First-principles data

The 99Ru Mössbauer spectrum of Ba3InRuIrO9 (space group P63mc) was studied in DFT-r2SCAN, where its δ_IS (Ru, rel. to Ru metal) equals -0.03 mm/s, its e²qQ for Ru equals 0.21 mm/s, its principal EFG component V_zz at the Ru site equals 2.74 ×10²¹ V/m² and its asymmetry parameter η of the Ru EFG tensor equals 0.12.
The 99Ru Mössbauer spectrum of CeRuIn2 (space group Cmcm) was studied in DFT-r2SCAN, where its δ_IS (Ru, rel. to Ru metal) equals -0.60 mm/s, its e²qQ for Ru equals 1.55 mm/s, its principal EFG component V_zz at the Ru site equals 20.0 ×10²¹ V/m² and its asymmetry parameter η of the Ru EFG tensor equals 0.14.
The 99Ru Mössbauer spectrum of Y3Ru2Ag (space group P4/mmm) was studied in DFT-r2SCAN, where its δ_IS (Ru, rel. to Ru metal) equals -0.11 mm/s, its e²qQ for Ru equals 0.26 mm/s, its principal EFG component V_zz at the Ru site equals 3.33 ×10²¹ V/m² and its asymmetry parameter η of the Ru EFG tensor equals 0.00.
The 99Ru Mössbauer spectrum of GdRuIrSi2 (space group I-4m2) was studied in DFT-r2SCAN, where its δ_IS (Ru, rel. to Ru metal) equals -0.34 mm/s, its e²qQ for Ru equals 0.08 mm/s, its principal EFG component V_zz at the Ru site equals 0.98 ×10²¹ V/m² and its asymmetry parameter η of the Ru EFG tensor equals 0.01.
Within DFT-r2SCAN, the 99Ru Mössbauer spectrum of RuRh2 (space group I4/mmm) is found to have a δ_IS (Ru, rel. to Ru metal) of -0.01 mm/s, an e²qQ for Ru of -0.08 mm/s, a principal EFG component V_zz at the Ru site of -1.04 ×10²¹ V/m² and an asymmetry parameter η of the Ru EFG tensor of 0.00.
Within DFT-r2SCAN, the 99Ru Mössbauer spectrum of Ru2HfGa (space group P4/mmm) is found to have a δ_IS (Ru, rel. to Ru metal) of -0.38 mm/s, an e²qQ for Ru of -0.34 mm/s, a principal EFG component V_zz at the Ru site of -4.35 ×10²¹ V/m² and an asymmetry parameter η of the Ru EFG tensor of 0.00.
Within DFT-r2SCAN, the 99Ru Mössbauer spectrum of RuH (space group Fm-3m) is found to have a δ_IS (Ru, rel. to Ru metal) of -0.52 mm/s and an e²qQ for Ru of 0.00 mm/s.
Within DFT-r2SCAN, the 99Ru Mössbauer spectrum of Co3Ru (space group P63/mmc) is found to have a δ_IS (Ru, rel. to Ru metal) of -0.12 mm/s, an e²qQ for Ru of -0.07 mm/s, a principal EFG component V_zz at the Ru site of -0.87 ×10²¹ V/m² and an asymmetry parameter η of the Ru EFG tensor of 0.00.
The 99Ru Mössbauer spectrum of Ru2Al9 (space group P21/c) was studied in DFT-r2SCAN, where its δ_IS (Ru, rel. to Ru metal) equals -0.19 mm/s, its e²qQ for Ru equals -0.16 mm/s, its principal EFG component V_zz at the Ru site equals -2.13 ×10²¹ V/m² and its asymmetry parameter η of the Ru EFG tensor equals 0.42.
The 99Ru Mössbauer spectrum of HfRuTe (space group F-43m) was studied in DFT-r2SCAN, where its δ_IS (Ru, rel. to Ru metal) equals -0.49 mm/s and its e²qQ for Ru equals 0.00 mm/s.
Within r2SCAN+rVV10, the 99Ru Mössbauer spectrum of Ag3RuBr6Cl2 (space group C2/m) is found to have a δ_IS (Ru, rel. to Ru metal) of -0.50 mm/s, an e²qQ for Ru of -0.70 mm/s, a principal EFG component V_zz at the Ru site of -9.03 ×10²¹ V/m² and an asymmetry parameter η of the Ru EFG tensor of 0.36.
The 99Ru Mössbauer spectrum of ordered Ba0.5Sr0.5RuO4 (space group R-3) was studied in DFT-r2SCAN, where its δ_IS (Ru, rel. to Ru metal) equals 0.46 mm/s, its e²qQ for Ru equals 0.12 mm/s, its principal EFG component V_zz at the Ru site equals 1.55 ×10²¹ V/m² and its asymmetry parameter η of the Ru EFG tensor equals 0.00.
The 99Ru Mössbauer spectrum of filled skutterudite SrRu4As12 was studied in DFT-r2SCAN, where its δ_IS (Ru, rel. to Ru metal) equals -0.39 mm/s, its e²qQ for Ru equals 0.54 mm/s, its principal EFG component V_zz at the Ru site equals 6.99 ×10²¹ V/m² and its asymmetry parameter η of the Ru EFG tensor equals 0.00.
The 99Ru Mössbauer spectrum of hexagonal ZrRuP was studied in DFT-r2SCAN, where its δ_IS (Ru, rel. to Ru metal) equals -0.41 mm/s, its e²qQ for Ru equals -0.29 mm/s, its principal EFG component V_zz at the Ru site equals -3.73 ×10²¹ V/m² and its asymmetry parameter η of the Ru EFG tensor equals 0.63.
Within DFT-r2SCAN, the 99Ru Mössbauer spectrum of Y3RuIr2In2Sn (space group Amm2) is found to have a δ_IS (Ru, rel. to Ru metal) of -0.40 mm/s, an e²qQ for Ru of 0.69 mm/s, a principal EFG component V_zz at the Ru site of 8.96 ×10²¹ V/m² and an asymmetry parameter η of the Ru EFG tensor of 0.16.
Within DFT-r2SCAN, the 99Ru Mössbauer spectrum of HfRuAl5 (space group P4/mmm) is found to have a δ_IS (Ru, rel. to Ru metal) of -0.21 mm/s, an e²qQ for Ru of 0.04 mm/s, a principal EFG component V_zz at the Ru site of 0.56 ×10²¹ V/m² and an asymmetry parameter η of the Ru EFG tensor of 0.00.